Simulation summary

r2SCAN predicts that orthorhombic LaBiAl₂O₆ [Imm2, No. 44] has a lowest zone-center optical phonon frequency (negative if imaginary) of 48.56 1/cm.
SevenNet-l3i5 (machine-learned potential) gives cubic LiHfPdIn [F4̄3m, No. 216] a lowest zone-center optical phonon frequency (negative if imaginary) of 127.0 1/cm.
HSE06 gives monoclinic Al₂In [C2/m, No. 12] a lowest zone-center optical phonon frequency (negative if imaginary) of 62.20 1/cm.
LDA gives BiTeBr [P21/m] a lowest zone-center optical phonon frequency (negative if imaginary) of 29.04 1/cm.
optPBE-vdW gives trigonal RbAg₃Te₂ [P3̄m1, No. 164] (remark: doubtful: it relaxed to a cell whose proportions differ from the given one's by over 8%) a lowest zone-center optical phonon frequency (negative if imaginary) of 31.82 1/cm.
PBEsol predicts that tetragonal V₂AuCu [P4/mmm, No. 123] has a lowest zone-center optical phonon frequency (negative if imaginary) of 100.8 1/cm, a ρ_ab (phonon-limited, 300 K) of 18.45 micro-ohm cm, a ρ_ph(300 K) along c of 32.26 micro-ohm cm, a λ of 0.451 and an electronic MFP λ_e (T = 300 K) of 4.018 nm.
HSE06 predicts that Heusler FeCo2In [Fm-3m] has a lowest zone-center optical phonon frequency (negative if imaginary) of 178.8 1/cm.
PBEsol gives monoclinic Y₂Ag₂Se₃S [Cm, No. 8] (pressurized to 4 GPa) a lowest zone-center optical phonon frequency (negative if imaginary) of 59.47 1/cm, an average high-frequency dielectric constant of 9.109 and a directionally averaged long-wavelength refractive index of 3.018.